First-principles data

Mg₃Zn₃Y₄Mn₂ (space group No. 139) by PBEsol+DMFT → theoretical band gap 0.00 eV
Zn2SiO4 (space group I-42d) by PBEsol+D3(BJ) → theoretical band gap 2.75 eV; vs experiment: Zn2SiO4 (willemite, R-3): band gap 5.4 eV
V₂S₃Se (space group No. 6) by HSE06 → theoretical band gap 0.00 eV
CsKScBiSe4 (space group P2/m) by PBEsol → theoretical band gap 1.59 eV